Calculated properties

| formula | symmetry | case | functional | remark | result |
|---|---|---|---|---|---|
| monoclinic Ti₆VRh₅ | C2/m | copper-on-rhodium substitution (Cu_{Rh}) (next to 4 Rh, 8 Ti and 2 V), site fraction 1/15 | r2SCAN+rVV10 | - | substitution energy 1.54 eV |
| monoclinic NaRuPb₂O₆ | P2₁/c | - | DFT-HSE06 | doubtful: it includes the strain energy of another functional's geometry | formation energy -1.00 eV per atom |
| Ba2AgAu4Sb3 | P-4m2 | - | DFT-r2SCAN | - | lattice constant a 4.828 Å; lattice constant c 11.15 Å; density 9.814 g/cm³; mean distance to the nearest neighbour 2.938 Å; mean distance from Ag to its 4 nearest neighbours 2.789 Å |
| tetragonal Ba₂ScO₄ | I4/mmm | (100) face, slab thickness = 6.2 Å | WC | - | work function 3.93 eV |
| Hf4Ti4C5 | R3m | Si substituting for C (site 3 of 3), 1 in 10 | HISS | - | density of states within about 0.4 eV of the Fermi level 0.324 states/eV per atom |
| orthorhombic Ta₅WMo₆ | Immm | (001) face, slab thickness = 6.8 Å | PET-OMat-S (machine-learned potential) | - | surface energy 2.67 J/m² |
| TiIr | - | (010) film, about 8 Å thick ({110} on the underlying tetragonal axes) | DFT-HSE06 | - | density of states within about 0.2 eV of the Fermi level 0.556 states/eV per atom |
| monoclinic WMoSSe₃ | Pm | two-dimensional structure, 1 monolayer | PET-OMAD-S+D3(BJ) (machine-learned potential) | - | formation energy -0.58 eV per atom |
| orthorhombic Sc₂Si₃ | Fdd2 | tantalum-on-scandium substitution (Ta_{Sc}), site fraction 1/12 | DFT-HSE06 | - | substitution energy 1.05 eV |
| Pd4Ag3Cu | C2/m | Cd substituting for Pd, 1 in 16 | DFT-HSE06 | - | density of states within about 0.4 eV of the Fermi level 0.294 states/eV per atom |
| tetragonal Ni₅CuAl₄ | P4/mmm | (110) face, slab thickness = 8.1 Å | DFT-r2SCAN | - | surface energy 1.79 J/m² |
| tetragonal CsCo₂P₂ | I4/mmm | (100) face, slab thickness = 7.3 Å | MACE-MPA-0 (machine-learned potential) | - | surface energy 0.86 J/m² |
| tetragonal Ir₅InAl₄ | P4/mmm | thallium-on-indium substitution (Tl_{In}), site fraction 1/4 | DFT-r2SCAN | - | density of states within about 0.4 eV of the Fermi level 0.212 states/eV per atom |
| KIBr2 | R-3m | Te substituting for Br, 1 in 14 | DFT-PBEsol | - | substitution energy 1.73 eV |
| orthorhombic boron monoselenide | Fmm2 | two-dimensional structure, layer count 2 | HSE06+D3 | doubtful: the cell may not be fully relaxed | height between the outermost atoms 10.76 Å; mean spacing of the layers 7.196 Å |
| orthorhombic Sr₃PbTe₄ | Pmmm | neutral tellurium self-interstitial (Teᵢ), calculated in a cell of 32 atoms | DFT-r2SCAN | - | largest shift of a host atom 0.744 Å |